Calculated properties

HSE06@PBE predicts that the (0 1 0) face of Al₂PN (Cm) (5.2 Å thick film) has a computed smallest valence-to-conduction band gap at the same k-point of 2.919 eV.
r2SCAN+D4 predicts that a Zn_{Ga} center (next to 1 Ga, 1 S and 2 Te) in a sheet of Ga₂TeS (1/16 substitution) has a net μ_spin per cell of 1 Bohr magnetons and a maximum atom-resolved spin moment of 0.104 Bohr magnetons.
r2SCAN meta-GGA gives half-Heusler HfPtPb (F4̄3m) an atomic volume of 22.2 Å^3/atom.
DFT (PBEsol) predicts that a Pᵢ[0] center in In₂Ga₄P₃As₃ (P4̄m2) (24-atom simulation cell, with respect to the elemental phases) has a defect formation energy of 2.64 eV.
r2SCAN meta-GGA predicts that a Vac_{Si}[0] center (next to 4 Mo, 6 Si and 2 W) in W₂TiMoSi₄ (Pmm2) (32-atom supercell) has an electronic density of states near the Fermi level (within about 0.4 eV) of 0.505 states/eV per atom.
r2SCAN meta-GGA predicts that BeRuSi (Fmm2) has a length of lattice vector a of 4.187 angstrom, a lattice parameter b of 4.188 angstrom, a c of 7.622 angstrom, a calculated density of 6.867 g/cc, an average nearest-neighbor distance of 2.439 angstrom and an avg. distance from Ru to its 10 NNs of 2.468 angstrom.
HSE12 predicts that TaCrMo₄C₄ (P2/m) has an atomic volume of 11.4 Å^3/atom.
DFT (PBEsol) predicts that a Ca_{Cd} center in Cu₂CdSnTe₄ (I4̄2m) (1/4 substitution) has a substitutional energy of -1.54 eV.
r2SCAN+D4 gives the (1 1 0) face of MgCdTe₂ (Pmc2₁) (15.8 Å thick film) a computed smallest valence-to-conduction band gap at the same k-point of 2.257 eV.
mBEEF gives a (110) surface slab of HfPt₂Au (thickness ≈ 12 Å, Cu substituted for the outermost Au) an electronic density of states near the Fermi level (within about 0.2 eV) of 0.357 states/eV per atom.
PET-OMat-S (machine-learned potential) gives a Vac_{Co}[0] center in CoCuIn₂ (P4/mmm) (32-atom simulation cell, with respect to the elemental phases) (remark: doubtful: it relaxed to a cell whose proportions differ from the given one's by over 8%) a defect formation energy of -0.54 eV.
r2SCAN meta-GGA predicts that As substituting for Te (site 3 of 4) in Cd2SeTe (Cm) (25% As) has a length of lattice vector a of 30.43 angstrom, a lattice parameter b of 4.395 angstrom, a c of 7.663 angstrom, a mean dopant–neighbour distance over the 4 closest atoms of 2.618 angstrom and a relative change in volume per atom of -3.057 %.